Calculated properties

r²SCAN run on YCu2GeSi (I4mm) finished: wavelength at the reflectance minimum = 510 nm, reflectivity at the dip = 45 %
r²SCAN run on Mg2PdAu (Fm-3m) finished: wavelength at the reflectance minimum = 560 nm, reflectivity at the dip = 61 %
r²SCAN run on Y2Si (Cmcm) finished: wavelength at the reflectance minimum = 740 nm, reflectivity at the dip = 43 %
r²SCAN run on TiRhZn (P-3m1) finished: wavelength at the reflectance minimum = 440 nm, reflectivity at the dip = 46 %
r²SCAN run on SrLaCuSi3 (Fmmm) finished: wavelength at the reflectance minimum = 460 nm, reflectivity at the dip = 41 %
r²SCAN run on ScCrRu4Ga2 (P4/mmm) finished: wavelength at the reflectance minimum = 580 nm, reflectivity at the dip = 55 %
r²SCAN run on ScZrAsP (P4/mmm) finished: wavelength at the reflectance minimum = 620 nm, reflectivity at the dip = 34 %
r²SCAN run on Na2MgCrH6 (P4/mmm) finished: wavelength at the reflectance minimum = 580 nm, reflectivity at the dip = 5 %
r²SCAN run on Y2Cu2Bi (P4/mbm) finished: wavelength at the reflectance minimum = 490 nm, reflectivity at the dip = 47 %
r²SCAN run on Y3IrPt2Zn3 (P-62m) finished: wavelength at the reflectance minimum = 490 nm, reflectivity at the dip = 41 %
r²SCAN run on MgZrPd6 (P4/mmm) finished: wavelength at the reflectance minimum = 410 nm, reflectivity at the dip = 55 %
r²SCAN run on Mg2Ni3Ga (P6_3/mmc) finished: wavelength at the reflectance minimum = 430 nm, reflectivity at the dip = 44 %
r²SCAN run on SrIr3B2 (P6/mmm) finished: wavelength at the reflectance minimum = 720 nm, reflectivity at the dip = 40 %
r²SCAN run on LaScAu (P4/nmm) finished: wavelength at the reflectance minimum = 420 nm, reflectivity at the dip = 43 %
r²SCAN run on SrLaAuSi3 (Fmmm) finished: wavelength at the reflectance minimum = 650 nm, reflectivity at the dip = 41 %
r2SCAN+U run on NiPtO2 (R-3m) finished: wavelength at the reflectance minimum = 410 nm, reflectivity at the dip = 24 %